| Compound | Case | Theory | Remark | Result |
|---|---|---|---|---|
| the gas-phase dissociation BMe(OH) → BMe + OH | - | PBE0-D3(BJ)//ωB97X-D3(BJ) | not checked against measurements | bond dissociation energy at 0 K 5.37 eV |
| SiO2 on (111) silicon | O atom (bonded to 2 Si at 1.63 to 1.65 Å with an angle of 141°; 4.1 Å from the defect's centre; 0.8 Å into the amorphous SiO2 from the interface) at a Si dangling bond (backed by three Si, a centre of the Pb family) (charge +1; 1.3 Å into the Si from the interface) in a stack | r2SCAN ΔSCF on HSE06 geometries | atoms' shifts narrowly missed their lab check; one small model of the interface; a final state kept from drawing electrons into an empty level | core-level O 1s binding-energy shift (relative to the same atom without the defect) 0.32 eV |
| Si(100)-(2×1):H with one H per dimer atom | etch step (*Si)2(*SiH)SiH + HCl(g) → (*Si)(*SiH)SiHCl + *SiH (HCl breaking the Si-Si back bond; biaxially strained by +2%), periodic slab with a lateral area of 1.23 nm² | RPBE//r2SCAN+rVV10 | r2SCAN+rVV10 missed its lab check on barriers | activation barrier (from the adsorbed state) 1.49 eV; transition-state energy (relative to the separated reactants) 1.64 eV; reverse barrier 1.51 eV; overall barrier (largest rise from any state to a later one) 1.64 eV |
| a free-standing (111) film of 4 cation layers cut from polar orthorhombic (Pca21) HfO2 | polar axis c, bare | HSE06 on r2SCAN+rVV10 geometries | not checked against measurements; the k-mesh can miss a band edge | ionisation energy (polarization's positive face) 6.09 eV; ionisation energy (polarization's negative face) 7.96 eV; electron affinity (polarization's positive face) 1.85 eV; electron affinity (polarization's negative face) 3.72 eV; theoretical band gap (counting any surface states) 4.23 eV |